Q: What does r2SCAN give for RbAlF4 (P4/mmm)?
A: The electrons per atom (filled shells, Rb 4p) is 6.0, the band centre from the valence band top (filled shells, Rb 4p) is -6.80 eV, the electrons per atom (filled shells, Al 3p) is 0.5, the band centre from the valence band top (filled shells, Al 3p) is -3.50 eV, the electrons per atom (filled shells, F 2p) is 5.7 and the band centre from the valence band top (filled shells, F 2p) is -1.68 eV.

Q: What does r²SCAN+rVV10 give for C6H3O2NCl2 (P-1)?
A: The electrons per atom (filled shells, N 2p) is 1.8, the band centre from the valence band top (filled shells, N 2p) is -7.83 eV, the electrons per atom (filled shells, Cl 3p) is 5.0 and the band centre from the valence band top (filled shells, Cl 3p) is -2.88 eV.

Q: What does r2SCAN give for AgAuNb$_2$S$_4$ (P$\bar{3}$m1)?
A: The electrons per atom (filled shells, Ag 4d) is 9.8, the band centre from the Fermi level (filled shells, Ag 4d) is -4.84 eV, the electrons per atom (filled shells, Au 5d) is 9.6, the band centre from the Fermi level (filled shells, Au 5d) is -4.00 eV, the electrons per atom (filled shells, Nb 4d) is 4.2 and the band centre from the Fermi level (filled shells, Nb 4d) is -3.21 eV.

Q: What does r2SCAN give for NiSn (P6/mmm)?
A: The electrons per atom (filled shells, Ni 3d) is 8.9, the band centre from the Fermi level (filled shells, Ni 3d) is -2.24 eV, the electrons per atom (filled shells, Sn 5s) is 1.5, the band centre from the Fermi level (filled shells, Sn 5s) is -8.10 eV, the electrons per atom (filled shells, Sn 5p) is 2.8 and the band centre from the Fermi level (filled shells, Sn 5p) is -4.01 eV.